Computed values

The (100) surface of Ti5AlPb2 (I4/mcm) (10.6 Å film) was studied in HSE06, where its calculated bandgap energy equals 0.00 eV.
a SnGe2SeTe2(010) slab (Cm) (4.2 Å thick) was studied in GGA-PBEsol, where its electron affinity equals 4.00 eV.
The (11-20) surface of KN3 (R-3m) (10.3 Å film) was studied in LAK, where its electron affinity equals 0.89 eV.
Within r²SCAN, the (100) surface of La3IrPt (C2/m) (14.2 Å film) is found to have a surface formation energy of 0.79 J m⁻².